Task: estimate the DFT-HSE06 result for V_As near the Al2O3/As-terminated In0.5Ga0.5As(001) interface (6.8 Å into the In0.5Ga0.5As from interface 1, the upper As-terminated (001) face of In0.5Ga0.5As against Al2O3, at a site bonded to 2 Ga + 2 In) (remark: one site in one model; this method missed its lab check).
Answer: 69Ga isotropic hyperfine interaction at the main spin-bearing atom, charge state 0 1881.5 MHz

Task: estimate the DFT-HSE06 result for an As vacancy near the interface of In0.5Al0.5As strained in-plane to the In0.5Ga0.5As(001) lattice (0.7 Å into the In0.5Ga0.5As from interface 1, at a site bonded to 1 Al + 1 Ga + 2 In) (remark: one site in one model; this method missed its lab check).
Answer: 69Ga isotropic hyperfine interaction at the main spin-bearing atom, charge state 0 2001.7 MHz